- Sr1 Tl3, (111) thin film, approximately 8 Å thick, with La on the outermost Sr sites: HSEsol (remark: doubtful: the k-mesh, or the interpolation on it, may be too coarse) N(E) within ~0.2 eV of EF 0.547 states/eV per atom
- Ge2 Pt1 Ti1(010) surface (Pmc21, no. 26), thickness t = 12.9 Å: DFT-PBEsol N(E) within ~0.2 eV of EF 0.727 states/eV per atom
- Cu5 Rh1(101) surface (P4/mmm, no. 123), thickness t = 10.0 Å: DFT-r2SCAN N(E) within ~0.2 eV of EF 0.592 states/eV per atom
- V3Cr5 (P4/mmm): DFT-r2SCAN N(E) within ~0.2 eV of EF 0.600 states/eV per atom
- Mg3YSc3 (P63/m), (0001) surface, 5.2 Å film: r2SCAN+D3(BJ)-ATM N(E) within ~0.2 eV of EF 1.876 states/eV per atom
- PdTeI2 (P21/m): r2SCAN+D3(BJ) (remark: doubtful: this method may have relaxed the cell to another structure than the given one) N(E) within ~0.2 eV of EF 0.072 states/eV per atom
- Au3 In2 Sn1, (010) thin film, with a thickness of about 8 Å, orientation given in the ordered crystal's own axes: MS-PBEl (remark: doubtful) N(E) within ~0.2 eV of EF 0.395 states/eV per atom
- Ce1 N1 (Fm-3m, no. 225): DFT-PBEsol N(E) within ~0.2 eV of EF 1.214 states/eV per atom, average Fermi velocity 2.364 10⁵ m/s